Calculated properties

vacancy-ordered double perovskite Rb2SnCl6 (space group Fm-3m) by PBEsol+D3(BJ) -> bulk modulus 19 GPa
SnO, sheet, +2.4% uniaxial strain along a shortest lattice vector by PET-OMAD-S (machine-learned potential) (remark: without LO-TO splitting) -> highest zone-center phonon frequency 468 cm⁻¹